Calculated properties

With PET-OMAD-S (machine-learned potential), we obtain for hexagonal Ni₃Sn (+1.6% biaxial strain in the (0001) plane) a lowest ω_opt(Γ) (< 0 if imaginary) of 93.34 cm-1.

With SevenNet-l3i5 (machine-learned potential), we obtain for K₂MgGeO₄ [I4̄, no. 82] a lowest ω_opt(Γ) (< 0 if imaginary) of 80.21 cm-1.

Calculations on Au₂CdGeSe₂S₂ [P1, no. 1] with r2SCAN yield a lowest ω_opt(Γ) (< 0 if imaginary) of 41.97 cm-1.

Calculations on VS₂ [P6₃/mmc, no. 194] (on the lattice of NbS2) with r²SCAN+D3(BJ) yield a lowest ω_opt(Γ) (< 0 if imaginary) of 15.57 cm-1.

Calculations on MgCd₂Be₂Te₅ [I4̄m2, no. 119] (+3.38% shear strain between [001] and [110]) with r2SCAN yield a lowest ω_opt(Γ) (< 0 if imaginary) of 31.48 cm-1, a direction-averaged optical dielectric constant of 6.731 and a polarization-averaged long-wavelength refractive index of 2.594.

Calculations on TaZnAg [P4/nmm, no. 129] with PET-OMat-S (machine-learned potential) yield a lowest ω_opt(Γ) (< 0 if imaginary) of 49.67 cm-1.

With HSE06, we obtain for Heusler TiRu₂Sn a lowest ω_opt(Γ) (< 0 if imaginary) of 218.5 cm-1.

Calculations on TiNiCo₄ [F4̄3m, no. 216] with MACE-MPA-0 (machine-learned potential) yield a lowest ω_opt(Γ) (< 0 if imaginary) of 75.51 cm-1.